Calculated properties

HSE gives tetragonal Ta-Hf compound TaHf₇ in I4/mmm (with the lattice vectors of TaNb₇) a density of electronic states g(E) within roughly 0.2 eV on either side of the Fermi level of 1.096 states/eV per atom.
DFT-LDA predicts that Yb2AgAuIn4 in Amm2 (+3% uniaxial strain along [010], other dimensions held) has a density of electronic states g(E) within roughly 0.2 eV on either side of the Fermi level of 0.349 states/eV per atom.
GGA-PBEsol gives hexagonal ordered Ta₀.₅Nb₀.₅C in P-6m2 (external pressure of 20 GPa) a density of electronic states g(E) within roughly 0.2 eV on either side of the Fermi level of 0.394 states/eV per atom and a Fermi velocity averaged over the Fermi surface of 4.573 10⁵ m/s.
r²SCAN predicts that orthorhombic zirconium tungsten ruthenium silicide (Zr₂WRu₃Si₃) in Amm2 (biaxial ε_∥ = -1.5%, (001) plane) has a density of electronic states g(E) within roughly 0.2 eV on either side of the Fermi level of 0.509 states/eV per atom, a strain energy E_s of 8.370 meV/atom and a ⟨σ_∥⟩ (tension positive) of -6.069 GPa.